Compound & Space group & Theory & Result & expt. \\
\hline
VMn$_{2}$F$_{6}$ & P$\bar{3}$1m & DFT-PBE & ΔE$_{f}$ -2.33 eV per atom & - \\
Ti3RhIr2Bi3 & Imm2 & r²SCAN+rVV10 & net magnetic moment μ 0.00 μ_B/atom & - \\
CaCuGe2O6 & C2/c & r²SCAN+rVV10 & mass density 4.87 g/cm³; formation energy with respect to competing phases 59 meV/atom; cohesive energy (E$_{coh}$) 5.14 eV per atom & - \\
V$_{3}$CO$_{3}$ & Pm$\bar{3}$m & DFT-PBE & bulk modulus K 252 GPa & - \\
orthorhombic LaYO3 & Pnma & hybrid DFT (HSE06) & net magnetic moment μ 0.00 μ_B/atom & - \\
HgAuAgP$_{2}$ & Cmcm & r²SCAN+rVV10 & Young's modulus of elasticity 57 GPa & - \\
MnNi2P2 & I4/mmm & r²SCAN+rVV10 & max. atomic moment 4.19 μ_B; μ_0M_s 0.00 T; magnitude of the spin polarization at the Fermi level 0.0 %; E(lowest non-FM order) − E(FM) -8 meV per magnetic atom & - \\
AgYTl$_{4}$Te$_{4}$ & P2$_{1}$/m & r²SCAN+rVV10 & bulk modulus K 27 GPa & - \\
manganese sesquioxide & Cc & r²SCAN+U+rVV10 & ΔE$_{f}$ -1.97 eV per atom & Mn2O3 (bixbyite, Ia-3): formation enthalpy = -959 kJ/mol (298 K) \\
RbCr2F6 & C2 & r²SCAN+U & mass density 3.21 g/cm³ & - \\
V3Tc2F15 & P-1 & r²SCAN+U & net magnetic moment μ 0.10 μ_B/atom & - \\
Co$_{2}$LaKO$_{5}$ & P4/mmm & r²SCAN+U+rVV10 & max. atomic moment 2.70 μ_B; μ_0M_s 0.00 T; E(lowest non-FM order) − E(FM) -353.6 meV per magnetic atom & - \\
MnRe$_{2}$B$_{3}$ & Cmcm & DFT-PBE & net magnetic moment μ 0.00 μ_B/atom & - \\
K2TiO3 & Cmc21 & r²SCANh & ΔE$_{f}$ -2.64 eV per atom & K2TiO3 (Cmcm): formation enthalpy = -1610 kJ/mol \\
TiCoI$_{5}$ & Cmme & r²SCAN+U+rVV10 & max. atomic moment 2.56 μ_B; μ_0M_s 0.00 T; E(lowest non-FM order) − E(FM) -81 meV per magnetic atom & - \\
CuSrN & Cmcm & DFT (r2SCAN) & mass density 4.73 g/cm³; formation energy with respect to competing phases 42 meV/atom; cohesive energy (E$_{coh}$) 4.00 eV per atom & - \\